Crystal  Symmetry  Method  Remark  E_f [eV/atom]  lab value
tetragonal CsCdP  No. 129  DFT (r2SCAN)  -  -0.46  -
monoclinic Rb₂Zn₂OS₂  No. 12  MACE-MPA-0 (machine-learned potential)  -  -1.17  -
cubic Cs₂SiH₆  No. 225  RPA@r2SCAN  -  -0.27  -
CuGeNS  P63mc  DFT-LDA  -  0.57  -
SnHg2ZnS4  I-42m  PET-OMAD-S (machine-learned potential)  -  -0.32  -
TiAg2Au  I4/mmm  DFT (PBEsol)  -  -0.09  -
MgBeSe2  I-42d  DFT (r2SCAN)  -  -1.16  -
tetragonal BaCuP  No. 109  vdW-DF2  -  -0.82  -
CsCl-type CsBr  Pm-3m  RPA@r2SCAN  -  -2.15  formation enthalpy -394.6 kJ/mol (298 K)
orthorhombic Si₃C  No. 44  DFT-LDA  doubtful: it includes the strain energy of another functional's geometry  0.44  -
Ta6TiVCo4  Amm2  DFT (r2SCAN)  -  -0.15  -
LaPtSb  I41md  MS-PBEl  -  -1.23  -
tetragonal Mg₂Pt₅Cu  No. 139  rVV10  -  -0.57  -
tetragonal tantalum disilicide  No. 129  DFT (r2SCAN)  -  -0.35  TaSi2 (P6222): formation enthalpy -119.2 kJ/mol (298 K)
trigonal Ba₂Zn₃  No. 164  vdW-DF-cx  -  -0.08  -
monoclinic In₃PS₃  No. 8  DFT (r2SCAN)  -  -0.62  -